Calculated properties

Formula	Symmetry	Case	Theory	Average DOS within approximately ±0.4 eV of the Fermi level [states/eV per atom]
ruthenium tribromide	P6_3/mcm, #193	iodine-on-bromine substitution, on 1 of 18 sublattice sites	r2SCAN+rVV10	0.559